DFT results

r2SCAN+D3(BJ) run on RbHS (space group Cmcm, no. 63), (001) biaxial strain, ε = +2% finished: minimum optical phonon frequency ω_min at the Γ point (imaginary modes negative) = 50.00 1/cm, average electronic part of the relative permittivity = 2.710, static refractive index n(0) averaged over directions = 1.646
GGA-PBEsol run on Cu₄Mo (space group R3̄m, no. 166) finished: minimum optical phonon frequency ω_min at the Γ point (imaginary modes negative) = 70.65 1/cm